First-principles data

When rhombohedral Mn3WO6 (R-3, no. 148) is calculated with LDA+U (remark: with a gain too small to trust), the twist of the spin spiral, by the generalised Bloch theorem is 168 ° per nm. When tetragonal NiOs2O6 (P4_2/mnm, no. 136) is calculated with r²SCAN+U, the energy above competing phases is -50 meV/atom. We ran r²SCAN on monoclinic Ca2Fe3O7 (P2_1, no. 4) and found that its largest atomic moment is 3.62 μB, its magnetisation is 0.00 T and its lead of parallel spins over the best other order is -181 meV per magnetic atom. We ran r²SCAN on the cubic Mn3NiSi(201) surface (P2_13, no. 198) and found that its work function is 4.37 eV. When monoclinic VCrGe2 (P2_1, no. 4) is calculated with r²SCAN, the volume is 14.4 Å³/atom. When triclinic SrCu2Sn2Bi4 (P1, no. 1) is calculated with r²SCAN, the volume is 30.0 Å³/atom. We ran r²SCAN+rVV10 on FeIn2Te4 (Cm) and found that its calculated band gap is 0.40 eV. When monoclinic Zn3In4Te9 (C2, no. 5) is calculated with r²SCAN+rVV10, the volume is 32.9 Å³/atom. We ran r²SCAN on the rhombohedral V8WGe(0001) surface (R-3m, no. 166) and found that its surface energy is 2.18 J/m2. We ran r²SCAN on the tetragonal Mn18Be8AlSi27(210) surface (P4mm, no. 99) (non-spin-polarized) and found that its surface energy is 2.53 J/m2. We ran r²SCAN+U on monoclinic Mg13Cd2Zn3Ni3O21 (Cm, no. 8) and found that its gain of a spin spiral over the lowest collinear order is 1.0 meV per magnetic atom, its twist of the spin spiral is 245 ° per nm, its period of the spin spiral is 15 Å and its angle from collinear of the spiral's nearest spins that turn is 76 °. When monoclinic Ti4VO5 (C2/m, no. 12) is calculated with r²SCAN, the largest atomic moment is 1.32 μB, the magnetisation is 0.00 T, the size of the spin polarisation at Fermi level is 0.00 % and the lead of parallel spins over the best other order is -142 meV per magnetic atom.